Task: estimate the DFT (r2SCAN) result for BaNb2O6 (space group No. 38) (remark: without LO-TO splitting).
Answer: ω_max(Γ) 847 cm⁻¹

Q: What does hybrid DFT (HSE06) give for Ti3Sn2O10 (space group No. 35) (remark: without LO-TO splitting)?
A: The ω_max(Γ) is 806 cm⁻¹.

Q: What does DFT-PBEsol give for t-HfO2 (remark: without LO-TO splitting)?
A: The ω_max(Γ) is 663 cm⁻¹.
As measured, HfO2 (monoclinic, P21/c) has a highest zone-centre phonon of 774 cm⁻¹ (highest Raman-active mode, Raman spectroscopy).

Q: What does r2SCANh give for Sm4Si2O7Se3 (space group No. 141) (remark: without LO-TO splitting)?
A: The ω_max(Γ) is 1027 cm⁻¹.

Task: estimate the PBE0 result for LuZnF5 (space group No. 15) (remark: without LO-TO splitting).
Answer: ω_max(Γ) 550 cm⁻¹

Q: What does r2SCAN+U give for CuNb2O6 (space group No. 14) (remark: without LO-TO splitting)?
A: The ω_max(Γ) is 878 cm⁻¹.

Task: estimate the PBE0 result for ordered Hf0.5Ti0.5O2 (space group No. 109) (remark: without LO-TO splitting).
Answer: ω_max(Γ) 823 cm⁻¹

Task: estimate the DFT (r2SCAN) result for Na2BiSbSe4 (space group C2) (remark: without LO-TO splitting).
Answer: ω_max(Γ) 192 cm⁻¹

Task: estimate the DFT (r2SCAN) result for CaTa2O6 (space group No. 162) (remark: without LO-TO splitting).
Answer: ω_max(Γ) 759 cm⁻¹

Task: estimate the r2SCANh result for Y2O2Te (space group No. 139) (remark: without LO-TO splitting).
Answer: ω_max(Γ) 522 cm⁻¹

Task: estimate the DFT (r2SCAN) result for LuB3O6 (space group No. 9) (remark: without LO-TO splitting).
Answer: ω_max(Γ) 1495 cm⁻¹

Q: What does r2SCAN+rVV10 give for NaInSe2 (space group R-3m) (remark: without LO-TO splitting)?
A: The ω_max(Γ) is 206 cm⁻¹.